When Pb2Ag3Y3Si (P-62m) is calculated with PET-MAD-S 1.6 (machine-learned potential), the θD^el is 261.4 K. When SnZnMgGeO6 (R3) is calculated with MACE-MPA-0 (machine-learned potential), the θD^el is 520.2 K. When SnSi3 (Fmm2) is calculated with PBEsol, the θD^el is 366.3 K. When Ce3ZrO8 (Pm-3m) is calculated with PBE, the θD^el is 472.0 K and the hole effective mass (harmonic mean over directions) is 2.479 m_0. When Si3GeSn2 (Imm2) is calculated with MACE-MPA-0 (machine-learned potential), the θD^el is 273.2 K. We ran PBE on Li2KAgF4 (I-4) and found that its θD^el is 257.7 K. We ran PBEsol on In2GaPAs2 (Cm) and found that its θD^el is 283.2 K. When GaIn3Sb4 (Amm2) is calculated with r2SCAN+D3(BJ), the θD^el is 212.8 K.